[HSE06 on r²SCAN geometries] low-density non-crystalline InGaZnO4 (mass density 5.24 g/cm³), O atom (bonded to 1 In, 2 Ga and 1 Zn; to 2 Ga and 1 Zn without the defect; 2.51 Å from the defect) at interstitial H (charge -1; as H on metal; nearest metals Ga at 1.6 Å, Zn at 2.4 Å, Zn at 2.4 Å, Zn at 2.8 Å and In at 3.0 Å) (remark: such values missed their lab check; a learned potential made the glass; usually not the lowest form at this charge; the sign means little, as η is near 1): C_Q(¹⁷O) = -2.94 MHz